Simulation summary

Q: What does DSH give for gallium substituting for niobium (3-fold site) in hexagonal perovskite Nb4Ba5O15 (1 in 4)?
A: The calculated highest occupied to lowest unoccupied eigenvalue gap is 2.322 eV, the total spin magnetic moment of the cell is 2 μ_B and the largest on-site spin moment is 0.606 μ_B.

Task: estimate the TPSS result for N substituting for O (next to 2 Ti) in Ba3HfTi2O9 in Amm2 (11.1% N).
Answer: calculated highest occupied to lowest unoccupied eigenvalue gap 0.000 eV

Q: What does DFT-HSE06 give for carbon substituting for oxygen in Ru2SrO6 in #162 (16.7% C) (remark: doubtful: the cells may be in different spin or electronic states, so their differences needn't come from the stated change)?
A: The calculated highest occupied to lowest unoccupied eigenvalue gap is 0.421 eV.

Q: What does rVV10 give for Ca substituting for Ti in cubic TiS2 in Fd-3m (1 in 16)?
A: The calculated highest occupied to lowest unoccupied eigenvalue gap is 0.000 eV.

Q: What does r2SCAN+rVV10 give for chromium substituting for zinc in stannite-type SnZnCu2S4 (1 in 5)?
A: The calculated highest occupied to lowest unoccupied eigenvalue gap is 0.155 eV.

Q: What does DFT-PBEsol give for a neutral barium-site vacancy in Cr2CaBa2O6 in #139 (44-atom cell)?
A: The calculated highest occupied to lowest unoccupied eigenvalue gap is 0.000 eV.

Q: What does DFT-HSE06 give for a neutral Ru vacancy in ZrRu2Sn in P4/mmm (32-atom cell)?
A: The calculated highest occupied to lowest unoccupied eigenvalue gap is 0.000 eV.

Q: What does DFT-HSE06 give for CuTa2O6 in Immm?
A: The calculated highest occupied to lowest unoccupied eigenvalue gap is 3.017 eV and the largest on-site spin moment is 0.756 μ_B.